DFT results

Calculations on Ni2RuPtSi4 (space group Pm) with DFT-r2SCAN yield a D(E) averaged from about 0.4 eV below to about 0.4 eV above E_F of 0.294 states/eV per atom.
Calculations on Ta6BSi2 (space group P-62m) with DFT-PBE yield a D(E) averaged from about 0.4 eV below to about 0.4 eV above E_F of 0.842 states/eV per atom.
With DFT-r2SCAN, we obtain for NiCoLaGe2 (space group P4/nmm) (periodic 1/1 multilayer) a D(E) averaged from about 0.4 eV below to about 0.4 eV above E_F of 0.734 states/eV per atom, a spin polarization near E_F of -12.15 % and a largest atomic spin magnetic moment of 1.041 Bohr magnetons.
Calculations on KInOSe (space group Pmm2) with DFT-PBEsol yield a D(E) averaged from about 0.4 eV below to about 0.4 eV above E_F of 0.135 states/eV per atom.
With DFT-PBEsol, we obtain for Cu3Sn (space group P63/mmc) a D(E) averaged from about 0.4 eV below to about 0.4 eV above E_F of 0.274 states/eV per atom.
Calculations on Ir2TiW (space group Pmm2) with rSCAN yield a D(E) averaged from about 0.4 eV below to about 0.4 eV above E_F of 0.854 states/eV per atom.
Calculations on Nb2TiHfC2N2 (space group P3m1) (periodic 1/1 multilayer) with AM05 yield a D(E) averaged from about 0.4 eV below to about 0.4 eV above E_F of 0.266 states/eV per atom.
With DFT-r2SCAN, we obtain for titanium nitride (space group P6_3/mmc) a D(E) averaged from about 0.4 eV below to about 0.4 eV above E_F of 0.367 states/eV per atom.
With rVV10, we obtain for Ga2Pd2La (space group P4/nmm) a D(E) averaged from about 0.4 eV below to about 0.4 eV above E_F of 0.701 states/eV per atom.
Calculations on palladium with DFT-PBE (remark: doubtful) yield a D(E) averaged from about 0.4 eV below to about 0.4 eV above E_F of 1.623 states/eV per atom.
Calculations on GaInMn6C2 (space group Fm-3m) (periodic 1/1 multilayer) with DFT-r2SCAN yield a D(E) averaged from about 0.4 eV below to about 0.4 eV above E_F of 0.742 states/eV per atom, a spin polarization near E_F of -15.95 % and a largest atomic spin magnetic moment of 2.713 Bohr magnetons.
With MS2, we obtain for TiHfY2C8 (space group Pmmm) (periodic 1/1 multilayer) a D(E) averaged from about 0.4 eV below to about 0.4 eV above E_F of 0.217 states/eV per atom.